Simulation summary

Y<sub>2</sub>NiZn [No. 11], uniaxial strain ε = -0.8% along [001] | MACE-MPA-0 (machine-learned potential) | energy relative to the unstrained cell 0.121 meV/atom | uniaxial stress, positive in tension -0.220 GPa
ordered SnSe<sub>0.75</sub>Te<sub>0.25</sub>, nanosheet, biaxially strained in plane by +0.75% | PBEsol | energy relative to the unstrained cell 1.029 meV/atom | mean in-plane stress, positive in tension 0.468 N/m
vysotskite (PdS), +2.4% uniaxial deformation along [100], cell otherwise fixed | SevenNet-l3i5 (machine-learned potential) | energy relative to the unstrained cell 4.002 meV/atom | uniaxial stress, positive in tension 2.961 GPa
NbSn [No. 139], uniaxial strain ε = -0.8% along [001] | SevenNet-0 (machine-learned potential) | energy relative to the unstrained cell 0.516 meV/atom | uniaxial stress, positive in tension -0.887 GPa